Computed values

Crystal & System & Method & Remark & Result \\
\hline
Si₀.₅Ge₀.₅(100) with Si–OH and Ge–H on every dimer, alternating between the two sides of the row & etch step (*Ge)2(*GeH)Si(OH) + HF(g) + HF(g) → (*Ge)2(*GeH)SiF + HF(g) + H2O(g) (HF replacing OH, with a second HF as the proton's relay), at the Si that starts bonded to O at 1.66, Ge at 2.39, Ge at 2.39 and Ge at 2.46 Å, whose 1.66 Å bond breaks, 1.22 nm² cell & HSE06-D3(BJ)//r2SCAN+rVV10 with a ωB97M-V cluster correction & r2SCAN+rVV10 missed its lab check on barriers; one random arrangement of the alloy & activation barrier relative to the adsorbed reactants 0.88 eV; relative TS energy (separated reactants = 0) -0.19 eV; reverse activation energy relative to the adsorbed products 1.03 eV; max(E_later − E_earlier) over all pairs of states on the reaction pathway, desorption included 0.88 eV \\
α-cristobalite SiO₂(101) at a single-silanol coverage of 4.9 groups/nm² & etch step (*O)TiF3 + HF(g) → *OH + TiF4(g) (HF breaking the last Ti-O back bond; once the site has reacted with 2 HF; Ti in place of the reacting Si atom; the site also has a dative bond to *OH), 1.63 nm² cell & r2SCAN+rVV10 & this method missed its lab check on barriers; a higher saddle may lie on the way & activation barrier relative to the adsorbed reactants 0.88 eV; relative TS energy (separated reactants = 0) 0.30 eV; reverse activation energy relative to the adsorbed products 0.51 eV \\
fluorinated β-Ga₂O₃ (010) surface with an F coverage of 11.6 nm⁻² & ligand transfer F* + HI → I* + HF, which hands I to a top Ga atom (originally bonded to 3 F and 2 O), 1.37 nm² cell & RPBE//r2SCAN+rVV10 & r2SCAN+rVV10 missed its lab check on barriers; a higher saddle may lie on the way; the saddle covers only a later part of the step; the saddle may be that of another motion; the surface is metastable, as it has a lower form & activation energy from the initial state 0.14 eV; transition-state energy vs. reactants at infinite separation -0.14 eV \\
hydroxylated monoclinic HfO₂(1̄11) surface with terminal and bridging OH densities of 2.3 and 2.3 nm⁻², respectively & reaction O-H* + SiMe3(NEt2) → O-SiMe3* + HNEt2 (first ligand exchange), 1.31 nm² cell & RPBE//r2SCAN+rVV10 & r2SCAN+rVV10 missed its lab check on barriers; a lower path may exist & activation barrier relative to the adsorbed state 1.30 eV; saddle-point energy relative to the separated reactants 1.82 eV; reverse activation energy from the adsorbed products 1.04 eV; max(E_j − E_i) over all states i and later states j of the reaction path, including the desorbed state 1.82 eV \\